[DFT-r2SCAN] Ag₄HgGe₂O₇ (Cc): mean distance from the O site to its 4 nearest neighbours = 2.194 Å